FeSe2 [Pa-3, #205] / r2SCAN / vibrational Helmholtz energy A_vib at 50 K: 41 meV atom⁻¹ / vibrational Helmholtz energy A_vib at 100 K: 39 meV atom⁻¹ / vibrational Helmholtz energy A_vib at 200 K: 27 meV atom⁻¹ / vibrational Helmholtz energy A_vib at 298 K: 4 meV atom⁻¹ / vibrational Helmholtz energy A_vib at 600 K: -105 meV atom⁻¹ / vibrational Helmholtz energy A_vib at 1000 K: -309 meV atom⁻¹
hexagonal LaBr3, positive charge carriers (holes) / r2SCAN + spin-orbit coupling / thermopower S with 1e+18 carriers/cm³ at 600 K: 707 uV/K / thermopower S with 1e+19 carriers/cm³ at 600 K: 509 uV/K / thermopower S with 1e+20 carriers/cm³ at 600 K: 314 uV/K / thermopower S with 1e+21 carriers/cm³ at 600 K: 134 uV/K
MoPt2 [Immm, #71] / PBEsol + spin-orbit coupling / TCR at 300 K: 0.36 % per K / 77 K resistivity: 2.6 μΩ cm / lowest 8 nm nanowire resistivity among the three axes at 300 K: 14 μΩ cm / current-weighted electron mean free path at 300 K: 6.2 nm / τ_Drude (300 K): 9.3 fs / electronic thermal conductivity LσT at 300 K (Wiedemann–Franz): 44 W m⁻¹ K⁻¹
Ba2SrAl2As4 [C2/m, #12], at 300 K / r2SCAN+rVV10 / median mean free path of heat-carrying phonons: 25 nm / median phonon group velocity (heat-carrying modes): 2.0 km s⁻¹ / median heat-carrier lifetime: 12 ps
MgFeF4 [Cmmm, #65] / r2SCAN+U and HSE06 / wavenumber ν̃ of the most intense IR line: 351 cm⁻¹ / I_IR of the strongest band: 495 km/mol / combined IR intensity of all vibrational modes: 1546 km/mol / wavenumber of the highest-lying longitudinal polar phonon: 608 cm⁻¹
K2AgSb [Cmcm, #63], negative charge carriers (e⁻) / r2SCAN + spin-orbit coupling / thermopower S with 1e+18 carriers/cm³ at 600 K: -504 uV/K / thermopower S with 1e+19 carriers/cm³ at 600 K: -309 uV/K / thermopower S with 1e+20 carriers/cm³ at 600 K: -139 uV/K / thermopower S with 1e+21 carriers/cm³ at 600 K: -82 uV/K
CaPd(BO3)2 [R-3], electrons / HSE06 + spin-orbit coupling / thermopower S with 1e+18 carriers/cm³ at 600 K: -815 uV/K / thermopower S with 1e+19 carriers/cm³ at 600 K: -617 uV/K / thermopower S with 1e+20 carriers/cm³ at 600 K: -418 uV/K / thermopower S with 1e+21 carriers/cm³ at 600 K: -221 uV/K
Al3BC [P63/mmc] / r2SCAN / average LO phonon energy: 46 meV